1. gas-phase reaction GeF3(OH) → GeF2(OH) + F: a collision-limit estimate on PBE0-D3(BJ) (remark: not checked against measurements) log10 of the upper limit to the high-pressure-limit rate constant (s⁻¹) at 200 °C -37.9, log10 of the upper limit to the high-pressure-limit rate constant (s⁻¹) at 300 °C -28.2, log10 of the upper limit to the high-pressure-limit rate constant (s⁻¹) at 400 °C -21.4